DFT results

- Rb$_{3}$Y(BO$_{3}$)$_{2}$ (P$\bar{3}$m1): r2SCAN+rVV10 B$_{0}$ 56 GPa
- Mg$_{2}$HgTe$_{3}$ (Imm2): a fit to the RPA's screening (on r2SCAN's bands) inverse screening length 1.09 Å⁻¹
- Zr2Hg (I4/mmm): r2SCAN ρ$_{calc}$ 9.59 g/cm3, energy relative to competing phases 35 meV/atom, cohesive energy E$_{c}$ 4.13 eV atom⁻¹, DOS at E$_{F}$ 0.96 per eV per atom
- Sn2P2Se6 (Pc), (010) surface: r2SCAN+rVV10 ionization potential (IP) 5.73 eV
- Y$_{3}$As$_{2}$Te (C2/m): r2SCAN ρ$_{calc}$ 5.76 g/cm3, energy relative to competing phases 15 meV/atom, cohesive energy E$_{c}$ 5.18 eV atom⁻¹, DOS at E$_{F}$ 0.29 per eV per atom
- Ba$_{5}$Ag$_{2}$Bi (I4/mcm), (001) surface plane: r2SCAN E$_{vac}$ − E$_{F}$ 2.94 eV
- In$_{3}$AsSe$_{6}$ (P$\bar{1}$): strained cells' stresses (r2SCAN+rVV10) longitudinal modulus M passed to AMSET 41 GPa
- SmInS3 (Pmc21): HSE06 (remark: 4f levels left out) computed E$_{gap}$ 2.22 eV